{"formula": "SnPbSi4C5Ge", "sg": "Cm", "xc": "LAK", "remark": "doubtful: it includes the strain energy of another functional's geometry", "mixing enthalpy with respect to Cm Sn2Si4C5Ge and Cm Pb2Si4C5Ge [meV/atom]": 4.942}